Calculated properties

formula & symmetry & case & functional & remark & result \\
\hline
(010) TiTaGe2 surface & Amm2 & 8.9 Å film & PET-OMat-S (machine-learned potential) & doubtful & E_surf 1.40 J/m^2 \\
(001) rock-salt LaSb surface & - & 19.4 Å film & PBE & - & average DOS within approximately ±0.2 eV of the Fermi level 0.119 states/eV per atom \\